Task: estimate the BEEF-vdW on rev-vdW-DF2 geometries result for an ordered monolayer of the carboxylic acid C13H26O2 (R-COOH → RCOO* + ½ H2, R = dodecyl) on unmodified NiAl (110) surface (remark: this kind of calculation missed its lab check).
Answer: grafting density σ with the lower energy per molecule (tested at 3.46 and 4.33) 4.33 molecules/nm²

Q: What does RPBE//rev-vdW-DF2 give for the reaction Al(CH3CH(CH2)CH3)3(g) + Ru(EtCp)2(g) → RuAl(s) + 7/4 EtCpH(g) + 3 CH3C(CH2)CH3(g) + 7/8 C2H4(g) (EtCpH: 1-ethylcyclopentadiene) (remark: this method missed its lab check, putting depositions too far uphill)?
A: The ΔE_el for the reaction is 0.15 eV, the free energy of reaction, ΔG_r, at 200 °C and a partial pressure of 1 bar for each gas is -3.08 eV, the free energy of reaction, ΔG_r, at 300 °C and a partial pressure of 1 bar for each gas is -3.69 eV and the free energy of reaction, ΔG_r, at 400 °C and a partial pressure of 1 bar for each gas is -4.31 eV.

Q: What does HSE06 hybrid DFT give for Tc on Si's site in alpha-quartz SiO2 (space group P3221) (charge 0, spin 1/2, about C2 symmetry, nucleus: Si with 4 O at 1.60 to 1.62 Å, 3.16 Å from the atom with the most spin, mean of 2 alike) (remark: the ground state is unsure; the isotropic part lacks core polarization)?
A: The ²⁹Si a_iso is -1.04 MHz and the A_dip(²⁹Si) (A∥ = A_iso + 2A_dip) is -0.71 MHz.

Q: What does HSE06 hybrid DFT give for Zr_{Y}–Si_{Y} in cubic Y₂O₃ (space group Ia3̄, cubic) (in its lowest form at each charge) (remark: the pair may not be bound; its two charges lie on unlike sites or axes; not checked against measurements)?
A: The thermodynamic transition level ε(+2/0) relative to the valence band maximum at a hydrostatic volumetric strain of -1.5% is 4.425 eV, the thermodynamic transition level ε(+2/0) relative to the valence band maximum at a hydrostatic volumetric strain of +1.5% is 4.299 eV, the ε(+2/0) − E_VBM at -2% (001) biaxial strain, lowest-energy orientation is 4.409 eV, the ε(+2/0) − E_VBM at +2% (001) biaxial strain, lowest-energy orientation is 4.219 eV, the defect level E(+2/0) − E_v in the most stable orientation, uniaxially stressed along [110] to -1% strain is 4.340 eV and the defect level E(+2/0) − E_v in the most stable orientation, uniaxially stressed along [110] to +1% strain is 4.321 eV.

Q: What does binary-encounter-Bethe (BEB) theory on Hartree-Fock orbitals with an ωB97M-V threshold give for gaseous InMe2(NEtMe) (name: (ethylmethylamido)dimethylindium) (remark: this method missed its lab check)?
A: The peak electron-impact total ionization cross section (TICS) is 20.9 Å².

Q: What does PBE0-D3(BJ)//ωB97X-D3(BJ) give for the gas-phase reaction Ru(C2H5)Cp(CO)2 + Si(OH)2(OSiH3)2 → Ru(OSi(OH)(OSiH3)2)Cp(CO)2 + C2H6 (second reactant: a molecular model of a geminal silanol; surface modeled: silica) (remark: not checked against measurements)?
A: The Δ_rH(298 K) is -18.3 kJ/mol.

Task: estimate the BEEF-vdW on rescaled rev-vdW-DF2 geometries result for ε-TaN(101̄1), N-terminated, with one N at 2.4 Å depth replaced by Ta (Ta relaxes off the site) (remark: the same calculation in rev-vdW-DF2 missed its lab check on pure metals; metastable, as a structure with a displaced host atom lies over 1 eV lower).
Answer: E_subst(Ta_N) relative to Ta(s) and NH₃(g) − 3/2 H₂ 7.69 eV

Q: What does r²SCAN on r²SCAN+rVV10 geometries give for the reaction Nb-O + NH3 → Nb-NH2 + H-O of one molecule with one Nb-O bond in Nb₂O₅ (amorphous) (at one 2 Å bond picked as typical, with the attacked Nb bonded to 6 O, and the leaving O to 2 Nb at an angle of 148° to the bond) (remark: not checked against measurements; a learned potential made the glass; other bonds change too; the search is unsure in glasses with a metal)?
A: The encounter complex energy relative to the infinitely separated molecule and glass is -0.67 eV.

Task: estimate the r²SCAN with HSE06 band edges result for the point defect Ce_{Al} in normal spinel MgAl₂O₄ (with the pure elements as reservoirs) (remark: not converged with the cell's size; not checked against measurements).
Answer: defect formation energy with E_F halfway between the VBM and CBM 2.21 eV and equilibrium charge state for a mid-gap Fermi level 1 e

Task: estimate the LAK on r²SCAN geometries result for an H atom (neighbours Ga at 1.59 Å (which has 4 O), Ga at 2.11 Å (4 O); nearest O at 2.52 and 2.62 Å) at an O vacancy holding two H (charge +2; as one H on metal and a hydroxyl; the missing O was bonded to 2 Ga and 1 Zn; nearest metals Ga at 1.9 Å, Ga at 1.9 Å, Ga at 2.9 Å, Zn at 3.0 Å and Zn at 3.3 Å) in amorphous Ga-Zn oxide (Ga:Zn = 1:2) (remark: such values missed their lab check, which had only other elements; a learned potential made the glass).
Answer: ²H quadrupole coupling C_Q (eQV_zz/h) 0.085 MHz and η_Q 0.05

Q: What does r2SCAN meta-GGA give for Vac_{As}–Ga_{As} in zinc-blende GaAs (charge +1, atom: Ga with 3 Ga at 2.42 to 2.48 Å, part of the defect)?
A: The ground-state partial charge on gallium from Bader analysis is 0.09 e and the defect-induced change in the Bader charge on gallium is -0.58 e.

Q: What does HSE06 hybrid DFT give for Ge on Al's site next to Y on Al's site in α-Al2O3 (space group R-3c) (charge 0, spin 1/2, about C3 symmetry, nucleus: O with 3 Al at 1.84 to 1.96 Å and 1 Ge at 1.98 Å, 1.98 Å from the atom with the most spin, mean of 3 alike) (remark: this charge is never the stable one)?
A: The site-projected net spin of p character (PAW sphere) is 0.088 electrons.